{"compound": "ordered WTe0.25S0.75Se", "space_group": "Pm", "method": "rev-vdW-DF2", "mixing enthalpy with respect to Pm WSSe and Pm WTeSe [meV/atom]": 1.936}